DFT results

PET-OMAD-S (machine-learned potential) gives TaNb$_2$WO$_8$ in P$\bar{1}$ (remark: doubtful: the cell and its end members may not have kept one structure) an excess enthalpy over a mechanical mixture of C2/m Nb$_3$WO$_8$ and C2/m Ta$_3$WO$_8$ of -2.158 meV per atom.